Calculated properties

cubic Laves phase Fe2Y was studied in DFT-PBE, where its mean atomic volume equals 16 A^3/atom. Within DFT-r2SCAN, Zn2PtNi (P4/mmm) is found to have a mean atomic volume of 13 A^3/atom.